DFT results

- a-Ca–O–Al–Si–Mg (19.8 at.% Ca, 56.1 at.% O, 19 at.% Al, 2.7 at.% Si and 2.4 at.% Mg): r2SCAN+rVV10 (remark: a learned potential made the glass; this method failed its lab check; its conductivities tend to be low) κAF at room temperature 1.03 W/m-K, thermal diffusivity at room temperature 0.466 mm²/s
- amorphous Al94Si6 oxynitride with 28% N: r2SCAN+rVV10 (remark: a learned potential made the glass; this method failed its lab check; its conductivities tend to be low) κAF at room temperature 1.49 W/m-K, thermal diffusivity at room temperature 0.628 mm²/s
- a-Y13.1Hf11.7Zr10.7O64.5: r2SCAN+rVV10 (remark: a learned potential made the glass; this method failed its lab check; its conductivities tend to be low) κAF at room temperature 0.896 W/m-K, thermal diffusivity at room temperature 0.366 mm²/s
- a-GeSeS (atomic ratio Ge:Se:S = 28:62:10): r2SCAN+rVV10 (remark: a learned potential made the glass; this method failed its lab check; its conductivities tend to be low) κAF at room temperature 0.138 W/m-K, thermal diffusivity at room temperature 0.110 mm²/s
- amorphous Al47Si33Hf20 oxide: r2SCAN+rVV10 (remark: a learned potential made the glass; this method failed its lab check; its conductivities tend to be low) κAF at room temperature 0.878 W/m-K, thermal diffusivity at room temperature 0.393 mm²/s
- amorphous As40Te50Se10: r2SCAN+rVV10 (remark: a learned potential made the glass; this method failed its lab check; its conductivities tend to be low) κAF at room temperature 0.133 W/m-K, thermal diffusivity at room temperature 0.107 mm²/s
- amorphous Sn48Zn37Ge15 oxide: r2SCAN+rVV10 (remark: a learned potential made the glass; this method failed its lab check; its conductivities tend to be low) κAF at room temperature 0.804 W/m-K, thermal diffusivity at room temperature 0.313 mm²/s
- amorphous titanium yttrium oxide (Ti0.64Y0.36O1.82): r2SCAN+rVV10 (remark: a learned potential made the glass; this method failed its lab check; its conductivities tend to be low) κAF at room temperature 1.06 W/m-K, thermal diffusivity at room temperature 0.411 mm²/s
- a-Si27.4Al14.1O23.4N35.1: r2SCAN+rVV10 (remark: a learned potential made the glass; this method failed its lab check; its conductivities tend to be low) κAF at room temperature 1.31 W/m-K, thermal diffusivity at room temperature 0.609 mm²/s
- a-Si39.6Al3O5.2N52.3: r2SCAN+rVV10 (remark: a learned potential made the glass; this method failed its lab check; its conductivities tend to be low) κAF at room temperature 1.48 W/m-K, thermal diffusivity at room temperature 0.710 mm²/s
- a-La17.5Hf9.8Nb7.7O65: r2SCAN+rVV10 (remark: a learned potential made the glass; this method failed its lab check; its conductivities tend to be low) κAF at room temperature 0.716 W/m-K, thermal diffusivity at room temperature 0.322 mm²/s
- amorphous Si54B40Li6 oxide: r2SCAN+rVV10 (remark: a learned potential made the glass; this method failed its lab check; its conductivities tend to be low) κAF at room temperature 0.811 W/m-K, thermal diffusivity at room temperature 0.466 mm²/s